Simulation summary

SrCaVF<sub>6</sub>(10-10) in P-31c, outermost layer VF<sub>2</sub> (out of CaVF<sub>2</sub>), subsurface 2 F, Ca (out of CaVF<sub>2</sub>) and 2 F, from the bulk band edges by DFT-HSE06 -> ionization energy 3.97 eV
LiCrSi<sub>2</sub>O<sub>6</sub>(100) in P2<sub>1</sub>/c, outermost layer half a plane of O, subsurface O, Si, Si, O, 2 O and LiCr, from the bulk band edges by DFT-HSE06 -> ionization energy 8.50 eV